Simulation summary

GGA-PBEsol gives InGaAlBAs4 (I-4, tetragonal) an elastic constant C13 of 56.97 GPa, an elastic constant C33 of 115.9 GPa, an elastic constant C44 of 56.76 GPa, a Poisson's ratio (Hill average) of 0.257, a Vickers hardness (empirical estimate) of 6.807 GPa and a longitudinal speed of sound in a polycrystal of 5.200 km/s. HSE gives Ca2Na2SeTeF2 (P4mm, tetragonal) an elastic constant C13 of 29.56 GPa, an elastic constant C33 of 74.68 GPa, an elastic constant C44 of 11.29 GPa, a Poisson's ratio (Hill average) of 0.329, a longitudinal speed of sound in a polycrystal of 4.263 km/s and a transverse speed of sound in a polycrystal of 2.154 km/s. HSE gives NaCd2AlS4 (I-42m, tetragonal) an elastic constant C13 of 45.14 GPa, an elastic constant C33 of 52.57 GPa, an elastic constant C44 of 27.31 GPa, a Poisson's ratio (Hill average) of 0.347, a longitudinal speed of sound in a polycrystal of 4.639 km/s and a transverse speed of sound in a polycrystal of 2.246 km/s. N12 predicts that TiNbMoZn (P4mm) has an elastic constant C13 of 107.1 GPa, an elastic constant C33 of 207.8 GPa, an elastic constant C44 of 25.59 GPa, a Poisson's ratio (Hill average) of 0.378, a longitudinal speed of sound in a polycrystal of 5.136 km/s and a transverse speed of sound in a polycrystal of 2.273 km/s. GGA-PBEsol predicts that Al5N2As3 (I-4m2, tetragonal) has an elastic constant C13 of 73.20 GPa, an elastic constant C33 of 151.3 GPa, an elastic constant C44 of 55.54 GPa, a Poisson's ratio (Hill average) of 0.278, a Vickers hardness (empirical estimate) of 8.411 GPa and a longitudinal speed of sound in a polycrystal of 6.861 km/s. GGA-PBEsol predicts that Al3P2As (I-4m2) has an elastic constant C13 of 62.18 GPa, an elastic constant C33 of 120.0 GPa, an elastic constant C44 of 56.60 GPa, a Poisson's ratio (Hill average) of 0.274, a Vickers hardness (empirical estimate) of 6.587 GPa and a longitudinal speed of sound in a polycrystal of 7.027 km/s. GGA-PBEsol gives LiIn2AsS2 (I-4m2, tetragonal) an elastic constant C13 of 34.17 GPa, an elastic constant C33 of 45.36 GPa, an elastic constant C44 of 25.49 GPa, a Poisson's ratio (Hill average) of 0.303, a longitudinal speed of sound in a polycrystal of 4.016 km/s and a transverse speed of sound in a polycrystal of 2.135 km/s. GGA-PBEsol predicts that ordered AgAl0.5In0.5 (R3m, rhombohedral) has an elastic constant C13 of 55.58 GPa, an elastic constant C33 of 110.2 GPa, an elastic constant C44 of 14.95 GPa, a Drude plasma energy (mean over directions) of 7.769 eV, a Drude plasma energy (in the basal plane) of 8.026 eV and a Drude plasma energy (along c) of 7.229 eV.